1. alpha-cristobalite SiO2 (101) surface carrying 4.9 × 10¹⁴ single silanols/cm², band of the O-H stretch of OH bonded to Si (one mode per cell) at the reacting site before the step Si-O-H* + HfCl4 → Si-O-HfCl3* + HCl (earlier: SiCl4 binds at O-H and loses Cl as HCl, then H2O replaces the grafted group's Cl with OH, releasing HCl (three times)), in-plane cell area of 1.6 nm²: r²SCAN+rVV10 mean bond distance of the stretching bonds 0.959 angstrom, Cartesian IFC between the bonded atoms in the bond direction 51.1 eV/Å²